DFT results

r²SCAN+rVV10 run on a single V adatom on Ir(111) finished: distance to the nearest Ir atom (at its lowest site) = 2.28 Å, height above the clean surface's outermost atom (at its lowest site) = 1.67 Å, Bader charge (at its lowest site) = 1.10 e, magnitude of its Hirshfeld spin moment (at its lowest site) = 0.00 μB, energy in the hcp hollow less that in the fcc hollow = -0.259 eV